We ran GGA-PBEsol on a (110)-oriented surface of Ga3P2As in #36 (d_slab = 11.4 Å) and found that its mean nearest-neighbour (NN) spacing is 2.344 angstrom, its geometric slab thickness excluding atomic radii is 10.89 angstrom and its separation of the closest pair of atoms is 2.285 angstrom.

When the (110) surface of zinc-blende InP in F-43m (8.3 Å film) is calculated with GGA-PBEsol, the mean nearest-neighbour (NN) spacing is 2.521 angstrom, the geometric slab thickness excluding atomic radii is 6.729 angstrom and the separation of the closest pair of atoms is 2.510 angstrom.

When a (110)-oriented surface of rock-salt PbSe (d_slab = 10.9 Å) is calculated with GGA-PBE, the mean nearest-neighbour (NN) spacing is 2.988 angstrom, the geometric slab thickness excluding atomic radii is 8.661 angstrom and the separation of the closest pair of atoms is 2.939 angstrom.

When the (001) surface of Na4ZnCdS4 in I222 (21.8 Å film) is calculated with r²SCAN, the mean nearest-neighbour (NN) spacing is 2.549 angstrom, the geometric slab thickness excluding atomic radii is 19.31 angstrom and the separation of the closest pair of atoms is 2.375 angstrom.

We ran GGA-PBE on a (11-20)-oriented surface of AgAl in #187 (d_slab = 7.4 Å) and found that its mean nearest-neighbour (NN) spacing is 2.708 angstrom, its geometric slab thickness excluding atomic radii is 5.790 angstrom and its separation of the closest pair of atoms is 2.677 angstrom.

When a (100)-oriented surface of MgNi2AgGe2 in #31 (d_slab = 4.0 Å) is calculated with GGA-PBE, the mean nearest-neighbour (NN) spacing is 2.440 angstrom, the geometric slab thickness excluding atomic radii is 2.567 angstrom and the separation of the closest pair of atoms is 2.312 angstrom.

When a (10-10)-oriented surface of layered hexagonal AlN (d_slab = 5.7 Å) is calculated with GGA-PBE, the mean nearest-neighbour (NN) spacing is 1.878 angstrom, the geometric slab thickness excluding atomic radii is 3.886 angstrom and the separation of the closest pair of atoms is 1.865 angstrom.

When a (110)-oriented surface of Mn2NiAg in #123 (d_slab = 6.1 Å) is calculated with GGA-PBE, the mean nearest-neighbour (NN) spacing is 2.554 angstrom, the geometric slab thickness excluding atomic radii is 4.163 angstrom and the separation of the closest pair of atoms is 2.401 angstrom.

When a (100)-oriented surface of ZrGeO4 in #65 (d_slab = 9.8 Å) is calculated with GGA-PBEsol, the mean nearest-neighbour (NN) spacing is 1.907 angstrom, the geometric slab thickness excluding atomic radii is 9.150 angstrom and the separation of the closest pair of atoms is 1.798 angstrom.

When a (10-10)-oriented surface of TiCoSi in #189 (d_slab = 20.9 Å) is calculated with GGA-PBE, the mean nearest-neighbour (NN) spacing is 2.410 angstrom, the geometric slab thickness excluding atomic radii is 19.76 angstrom and the separation of the closest pair of atoms is 2.298 angstrom.

We ran r²SCAN on a (10-10)-oriented surface of RuNiSi in #189 (d_slab = 17.3 Å) and found that its mean nearest-neighbour (NN) spacing is 2.398 angstrom, its geometric slab thickness excluding atomic radii is 15.65 angstrom and its separation of the closest pair of atoms is 2.339 angstrom.

We ran GGA-PBE on the (001) surface of HfTi4N5 in I4/m (8.7 Å film) and found that its mean nearest-neighbour (NN) spacing is 2.048 angstrom, its geometric slab thickness excluding atomic radii is 6.561 angstrom and its separation of the closest pair of atoms is 1.973 angstrom.

We ran r²SCAN on a (110)-oriented surface of rock-salt YN in #225 (d_slab = 8.6 Å) and found that its mean nearest-neighbour (NN) spacing is 2.327 angstrom, its geometric slab thickness excluding atomic radii is 6.702 angstrom and its separation of the closest pair of atoms is 2.285 angstrom.

We ran GGA-PBEsol on a (010)-oriented surface of MnFeCo2 in #44 (d_slab = 6.0 Å) and found that its mean nearest-neighbour (NN) spacing is 2.390 angstrom, its geometric slab thickness excluding atomic radii is 4.091 angstrom and its separation of the closest pair of atoms is 2.350 angstrom.

When the (110) surface of NaC in I41/acd (11.8 Å film) is calculated with GGA-PBEsol, the mean nearest-neighbour (NN) spacing is 1.899 angstrom, the geometric slab thickness excluding atomic radii is 10.44 angstrom and the separation of the closest pair of atoms is 1.261 angstrom.

When a sheet of In4TeSeS2 in Cm (2 layers) is calculated with r2SCAN+D3(BJ), the mean nearest-neighbour (NN) spacing is 2.583 angstrom, the thickness between the outermost atoms is 14.20 angstrom and the mean interlayer spacing ⟨d⟩ is 8.604 angstrom.

When a (111) surface slab of W (roughly 7 Å in thickness, outermost W sites occupied by Au) is calculated with GGA-PBE, the mean nearest-neighbour (NN) spacing is 2.628 angstrom, the thickness between the outermost atoms is 6.369 angstrom and the distance from a substituent to the closest unsubstituted atom of the slab is 2.778 angstrom.

We ran GGA-PBEsol on a (110) film of NiAl (about 14 Å thick, with Ge for the outermost Al) and found that its mean nearest-neighbour (NN) spacing is 2.463 angstrom, its thickness between the outermost atoms is 12.34 angstrom and its distance from a substituent to the closest unsubstituted atom of the slab is 2.484 angstrom.

When a (001)-oriented surface of galena (PbS) (d_slab = 14.9 Å) is calculated with r²SCAN, the mean nearest-neighbour (NN) spacing is 2.835 angstrom, the geometric slab thickness excluding atomic radii is 11.75 angstrom and the separation of the closest pair of atoms is 2.793 angstrom.

We ran GGA-PBE on the (11-20) surface of InGaAsSb in R3m (4.4 Å film) and found that its mean nearest-neighbour (NN) spacing is 2.562 angstrom, its geometric slab thickness excluding atomic radii is 3.188 angstrom and its separation of the closest pair of atoms is 2.441 angstrom.

We ran GGA-PBEsol on the (010) surface of TiMoPt2Ni2 in Cm (4.1 Å film) and found that its mean nearest-neighbour (NN) spacing is 2.457 angstrom, its geometric slab thickness excluding atomic radii is 2.761 angstrom and its separation of the closest pair of atoms is 2.219 angstrom.

When a (110)-oriented surface of Fe3CoB2 in #42 (d_slab = 5.4 Å) is calculated with GGA-PBE, the mean nearest-neighbour (NN) spacing is 2.057 angstrom, the geometric slab thickness excluding atomic radii is 4.712 angstrom and the separation of the closest pair of atoms is 1.971 angstrom.

We ran GGA-PBEsol on a (11-20)-oriented surface of ordered Mg0.5Zn0.5S0.75Se0.25 in #156 (d_slab = 3.9 Å) and found that its mean nearest-neighbour (NN) spacing is 2.316 angstrom, its geometric slab thickness excluding atomic radii is 2.362 angstrom and its separation of the closest pair of atoms is 2.205 angstrom.

When the (100) surface of D022 TaAl3 in I4/mmm (15.3 Å film) is calculated with GGA-PBEsol, the mean nearest-neighbour (NN) spacing is 2.695 angstrom, the geometric slab thickness excluding atomic radii is 13.45 angstrom and the separation of the closest pair of atoms is 2.644 angstrom.

When a (11-20)-oriented surface of ZnSnAsSb in #160 (d_slab = 8.5 Å) is calculated with GGA-PBEsol, the mean nearest-neighbour (NN) spacing is 2.542 angstrom, the geometric slab thickness excluding atomic radii is 7.116 angstrom and the separation of the closest pair of atoms is 2.406 angstrom.

When a (010)-oriented surface of monoclinic Ba2BiTaO6 (d_slab = 12.2 Å) is calculated with GGA-PBE, the mean nearest-neighbour (NN) spacing is 2.140 angstrom, the geometric slab thickness excluding atomic radii is 11.43 angstrom and the separation of the closest pair of atoms is 1.850 angstrom.

We ran GGA-PBE on a (0001) surface slab of Co (roughly 14 Å in thickness, outermost Co sites occupied by Fe) and found that its mean nearest-neighbour (NN) spacing is 2.469 angstrom, its thickness between the outermost atoms is 12.20 angstrom and its distance from a substituent to the closest unsubstituted atom of the slab is 2.542 angstrom.

When a (10-10)-oriented surface of wurtzite InSb (d_slab = 4.0 Å) is calculated with GGA-PBEsol, the mean nearest-neighbour (NN) spacing is 2.804 angstrom, the geometric slab thickness excluding atomic radii is 2.233 angstrom and the separation of the closest pair of atoms is 2.804 angstrom.

We ran GGA-PBE on a (100) surface slab of Zr3Si2 (roughly 11 Å in thickness, outermost Si sites occupied by C) and found that its mean nearest-neighbour (NN) spacing is 2.422 angstrom, its thickness between the outermost atoms is 9.127 angstrom and its distance from a substituent to the closest unsubstituted atom of the slab is 1.964 angstrom.

We ran r²SCAN on a (11-20)-oriented surface of Ga2AlAsSb2 in #156 (d_slab = 6.4 Å) and found that its mean nearest-neighbour (NN) spacing is 2.551 angstrom, its geometric slab thickness excluding atomic radii is 4.917 angstrom and its separation of the closest pair of atoms is 2.423 angstrom.

When a (100)-oriented surface of rutile VO2 in #136 (d_slab = 6.9 Å) is calculated with GGA-PBE, the mean nearest-neighbour (NN) spacing is 1.845 angstrom, the geometric slab thickness excluding atomic radii is 6.551 angstrom and the separation of the closest pair of atoms is 1.790 angstrom.

We ran GGA-PBEsol on the (110) surface of BaSrO2 in P4/mmm (5.4 Å film) and found that its mean nearest-neighbour (NN) spacing is 2.451 angstrom, its geometric slab thickness excluding atomic radii is 2.870 angstrom and its separation of the closest pair of atoms is 2.332 angstrom.